{"compound": "trigonal CrTaCN", "space_group": "P3m1", "method": "SevenNet-0 (machine-learned potential)", "formation energy [eV/atom]": -0.37}